Simulation summary

We ran r2SCAN meta-GGA on NiCoSe4 in Pnma (remark: the magnetic order is undecided) and found that its maximum atomic magnetic moment μ_max is 0.23 μB, its μ_0M_s is 0.00 T, its absolute spin polarisation at the Fermi level is 0.00 % and its energetic preference for ferromagnetism over the lowest-lying alternative ordering is -2 meV per magnetic atom.
When Cu2Ni3O5 in C2/m is calculated with r2SCAN+U, the maximum atomic magnetic moment μ_max is 1.65 μB, the μ_0M_s is 0.00 T and the energetic preference for ferromagnetism over the lowest-lying alternative ordering is -102 meV per magnetic atom.
Experimentally, Fe3O4 (Fd-3m) has an ordered moment of 3.82 μB (single crystal, for Fe, 298 K, A (tetrahedral) site, 1.2% Ti, room temperature uncertain). Experimentally, Fe3O4 (magnetite, Fd-3m) has a saturation magnetisation of 0.603 T (298 K). We ran r2SCAN+U on Fe3O4 in I41/amd, No. 141 and found that its maximum atomic magnetic moment μ_max is 4.00 μB, its μ_0M_s is 0.91 T and its energetic preference for ferromagnetism over the lowest-lying alternative ordering is -104 meV per magnetic atom.
We ran r2SCAN+U on Mn3Fe9O16 in P-4m2, No. 115 and found that its maximum atomic magnetic moment μ_max is 3.99 μB, its μ_0M_s is 0.79 T and its energetic preference for ferromagnetism over the lowest-lying alternative ordering is -154 meV per magnetic atom.
We ran GGA-PBEsol on Cr2P in Pnma, No. 62 and found that its maximum atomic magnetic moment μ_max is 1.16 μB, its μ_0M_s is 0.00 T, its absolute spin polarisation at the Fermi level is 0.00 % and its energetic preference for ferromagnetism over the lowest-lying alternative ordering is -18 meV per magnetic atom.
We ran r2SCAN+rVV10 on La3MoAs5 in P21/c, No. 14 and found that its maximum atomic magnetic moment μ_max is 1.08 μB, its μ_0M_s is 0.00 T, its absolute spin polarisation at the Fermi level is 0.00 % and its energetic preference for ferromagnetism over the lowest-lying alternative ordering is -5 meV per magnetic atom.
When LiMnP in P4/nmm, No. 129 is calculated with r2SCAN meta-GGA, the maximum atomic magnetic moment μ_max is 3.83 μB, the μ_0M_s is 0.00 T and the energetic preference for ferromagnetism over the lowest-lying alternative ordering is -525.9 meV per magnetic atom.
When 4H-BaMnO2 is calculated with r2SCAN+U, the maximum atomic magnetic moment μ_max is 3.75 μB, the μ_0M_s is 0.00 T and the energetic preference for ferromagnetism over the lowest-lying alternative ordering is -202 meV per magnetic atom.
We ran r2SCAN+U on MnFe3In3GaO12 in C2/c, No. 15 and found that its maximum atomic magnetic moment μ_max is 3.94 μB, its μ_0M_s is 0.05 T and its energetic preference for ferromagnetism over the lowest-lying alternative ordering is -65 meV per magnetic atom.
When Y3MgSn2 in P-62m, No. 189 is calculated with r2SCAN meta-GGA, the maximum atomic magnetic moment μ_max is 0.46 μB, the μ_0M_s is 0.21 T, the absolute spin polarisation at the Fermi level is 65 % and the energetic preference for ferromagnetism over the lowest-lying alternative ordering is 17 meV per magnetic atom.
We ran r2SCAN meta-GGA on Cu3GaO3 in P1 and found that its maximum atomic magnetic moment μ_max is 0.60 μB and its energetic preference for ferromagnetism over the lowest-lying alternative ordering is -41 meV per magnetic atom.
When MgMo2O4 in I-4m2, No. 119 is calculated with r2SCAN meta-GGA, the maximum atomic magnetic moment μ_max is 0.86 μB and the μ_0M_s is 0.00 T.
When Co2TaO5 in P-1 is calculated with HSE06 hybrid DFT, the maximum atomic magnetic moment μ_max is 2.56 μB, the μ_0M_s is 0.00 T and the energetic preference for ferromagnetism over the lowest-lying alternative ordering is -8 meV per magnetic atom.
We ran r2SCAN+rVV10 on Cr2Si in Pmmn, No. 59 and found that its maximum atomic magnetic moment μ_max is 1.99 μB, its μ_0M_s is 0.00 T and its absolute spin polarisation at the Fermi level is 0.00 %.
We ran r2SCAN meta-GGA on VCr2Cu in P21/m, No. 11 and found that its maximum atomic magnetic moment μ_max is 2.49 μB, its μ_0M_s is 0.00 T, its absolute spin polarisation at the Fermi level is 0.00 % and its energetic preference for ferromagnetism over the lowest-lying alternative ordering is -194 meV per magnetic atom.
When CrCoIrPdPtZn3 in P4/nmm is calculated with r2SCAN meta-GGA (remark: the magnetic order is undecided), the maximum atomic magnetic moment μ_max is 2.22 μB, the μ_0M_s is 0.00 T, the absolute spin polarisation at the Fermi level is 0.00 % and the energetic preference for ferromagnetism over the lowest-lying alternative ordering is -1 meV per magnetic atom.
We ran r2SCAN+rVV10 on SnIrO4 in Cmmm and found that its maximum atomic magnetic moment μ_max is 0.42 μB, its μ_0M_s is 0.00 T, its absolute spin polarisation at the Fermi level is 0.00 % and its energetic preference for ferromagnetism over the lowest-lying alternative ordering is -7 meV per magnetic atom.
When BiOsO4 in Cmcm, No. 63 is calculated with HSE06 hybrid DFT, the maximum atomic magnetic moment μ_max is 1.09 μB and the μ_0M_s is 0.00 T.
When Fe2Ga3Al5 in P21, No. 4 is calculated with r2SCAN meta-GGA, the maximum atomic magnetic moment μ_max is 0.89 μB, the μ_0M_s is 0.00 T, the absolute spin polarisation at the Fermi level is 0.00 % and the energetic preference for ferromagnetism over the lowest-lying alternative ordering is -7 meV per magnetic atom.
We ran r2SCAN meta-GGA on Zr3CoZn in Pnn2, No. 34 and found that its maximum atomic magnetic moment μ_max is 1.17 μB, its μ_0M_s is 0.00 T, its absolute spin polarisation at the Fermi level is 0.00 % and its energetic preference for ferromagnetism over the lowest-lying alternative ordering is -35 meV per magnetic atom.
We ran r2SCAN meta-GGA on CoFe2GeTe2 in R3m, No. 160 (remark: the magnetic order is undecided) and found that its maximum atomic magnetic moment μ_max is 2.99 μB, its μ_0M_s is 0.00 T, its absolute spin polarisation at the Fermi level is 0.00 % and its energetic preference for ferromagnetism over the lowest-lying alternative ordering is -3 meV per magnetic atom.
We ran r2SCAN+U on SrCuMn2O5 in P21/m and found that its maximum atomic magnetic moment μ_max is 3.29 μB, its μ_0M_s is 0.00 T and its energetic preference for ferromagnetism over the lowest-lying alternative ordering is -46 meV per magnetic atom.
We ran r2SCAN meta-GGA on ZrFe5Ge in P4/nmm, No. 129 (remark: the magnetic order is undecided) and found that its maximum atomic magnetic moment μ_max is 2.86 μB, its μ_0M_s is 1.58 T, its absolute spin polarisation at the Fermi level is 36 % and its energetic preference for ferromagnetism over the lowest-lying alternative ordering is 0.0 meV per magnetic atom.
We ran r2SCAN+U+rVV10 on LiCoRh2F12 in R-3, No. 148 (remark: the magnetic order is undecided) and found that its maximum atomic magnetic moment μ_max is 2.80 μB, its μ_0M_s is 0.38 T, its absolute spin polarisation at the Fermi level is 100 % and its energetic preference for ferromagnetism over the lowest-lying alternative ordering is 1 meV per magnetic atom.
When VTlH in P-1, No. 2 is calculated with r2SCAN meta-GGA, the maximum atomic magnetic moment μ_max is 1.32 μB, the μ_0M_s is 0.00 T and the absolute spin polarisation at the Fermi level is 0.00 %.
When CsNiO2 in P41212, No. 92 is calculated with HSE06 hybrid DFT, the maximum atomic magnetic moment μ_max is 1.92 μB, the μ_0M_s is 0.00 T and the energetic preference for ferromagnetism over the lowest-lying alternative ordering is -271.1 meV per magnetic atom.
When CuCoF3 in Pmma, No. 51 is calculated with r2SCAN+U, the maximum atomic magnetic moment μ_max is 2.59 μB, the μ_0M_s is 0.00 T and the energetic preference for ferromagnetism over the lowest-lying alternative ordering is -20 meV per magnetic atom.
We ran r2SCAN meta-GGA on Mn4Ni2As in P4/mmm, No. 123 and found that its maximum atomic magnetic moment μ_max is 3.83 μB, its μ_0M_s is 0.00 T, its absolute spin polarisation at the Fermi level is 0.00 % and its energetic preference for ferromagnetism over the lowest-lying alternative ordering is -19 meV per magnetic atom.
We ran r2SCAN meta-GGA on Ba3Cu2Ga in P63/mmc, No. 194 (remark: the magnetic order is undecided) and found that its maximum atomic magnetic moment μ_max is 0.22 μB, its μ_0M_s is 0.00 T, its absolute spin polarisation at the Fermi level is 0.00 % and its energetic preference for ferromagnetism over the lowest-lying alternative ordering is -2 meV per magnetic atom.
We ran r2SCAN meta-GGA on Y2ScFe6Os3B6 in R-3m, No. 166 and found that its maximum atomic magnetic moment μ_max is 2.09 μB, its μ_0M_s is 0.64 T, its absolute spin polarisation at the Fermi level is 54 % and its energetic preference for ferromagnetism over the lowest-lying alternative ordering is 16 meV per magnetic atom.
When CoFeTe2 in Pc, No. 7 is calculated with r2SCAN meta-GGA, the maximum atomic magnetic moment μ_max is 3.19 μB, the μ_0M_s is 0.00 T and the energetic preference for ferromagnetism over the lowest-lying alternative ordering is -133 meV per magnetic atom.
We ran r2SCAN+rVV10 on Ni2·H2O in Cmm2, No. 35 (remark: the magnetic order is undecided) and found that its maximum atomic magnetic moment μ_max is 0.90 μB, its μ_0M_s is 0.42 T, its absolute spin polarisation at the Fermi level is 75 % and its energetic preference for ferromagnetism over the lowest-lying alternative ordering is 0.0 meV per magnetic atom.